Simulation summary

(2×1)-reconstructed Si0.5Ge0.5(100) surface with every dimer atom capped by a single H, recoil ejection of SiH from the surface, SiH with 3 Si-Ge bonds to the surface given 8.318 eV of translational energy straight out along the normal, its Si starting 1.47 Å under the highest atom, single run in a 1.22 nm² cell at 0 K by r2SCAN molecular dynamics → SiH displacement along the outward normal at t = 86.1 fs 3.53 Å, SiH displacement along the outward normal at t = 107.34 fs 4.00 Å, SiH displacement along the outward normal at t = 138.43 fs 4.52 Å
initially bare Si(100), with buckled dimers (p(2×2)), then modified (added H: 5.1 per nm²), recoil ejection of SiH from the surface, kick along the outward normal to the group SiH as a whole, which has 3 Si-Si bonds to the surface and whose Si lies 1.39 Å below the highest atom, 1.18 nm² cell at 0 K, one trajectory after a recoil of 9.696 eV by r2SCAN molecular dynamics → SiH displacement along the outward normal at t = 75.12 fs 3.51 Å, SiH displacement along the outward normal at t = 93.74 fs 4.01 Å, SiH displacement along the outward normal at t = 115.68 fs 4.52 Å